Simulation summary

Formula; Space group; Functional; Calculated band gap [eV]
orthorhombic Ni2AuCu; Cmmm, No. 65; LAK; 0.00